Simulation summary

| Compound | Space group | Theory | Real part of the relative permittivity at 633 nm | ε″(633 nm) |
|---|---|---|---|---|
| monoclinic Ag8SeS2 | #12 | DFT-r2SCAN | 6.2 | 11 |
| tetragonal Ti9GaAl2 | #123 | DFT-r2SCAN | -0.45 | 24 |
| tetragonal SrCaFeO4 | #107 | r²SCAN+U | 4.8 | 1.2 |
| U6Ni | I4/mcm | DFT-r2SCAN | -13 | 41 |
| rhombohedral Ta2CSe2 | #166 | r²SCAN+rVV10 | 6.6 | 7.2 |
| rhombohedral PtTi3Te6 | #148 | DFT-r2SCAN | 3.7 | 13 |
| rhombohedral Rh4Zn3Si | #166 | DFT-r2SCAN | 1.1 | 17 |
| Ca3Ir | Pnma | DFT-r2SCAN | -2.7 | 14 |
| cubic LuNi4Cd | #216 | DFT-r2SCAN | -12 | 17 |
| rhombohedral Ba2NiPt6Si | #166 | DFT-r2SCAN | -1.0 | 19 |
| orthorhombic Sc3Au | #62 | DFT-r2SCAN | -2.7 | 17 |
| monoclinic WMoC | #14 | DFT-r2SCAN | -0.78 | 21 |